Simulation summary

| crystal | symmetry | method | mean atomic volume [A^3/atom] |
|---|---|---|---|
| LiZn$_2$ScO$_4$ | No. 121 | r2SCAN meta-GGA | 12.0 |